First-principles data

adsorbate-free Al(111), B atom (in BCl2; bonded to 2 Cl, and to 2 Al of the surface) of the adsorbed product of the step BCl3 → BCl2* + Cl*, 0.91 nm⁻² coverage
functional: r²SCAN+rVV10
remark: the product may have lower forms
length of the shortest boron–chlorine bond: 1.80 Å
B-Cl bond length (max): 1.91 Å
shortest B–Al bond length to the surface: 2.22 Å
largest B(adsorbate)–Al(surface) bond distance: 2.23 Å
Δz above the uppermost heavy atom of the adsorbate-free surface: 1.7 Å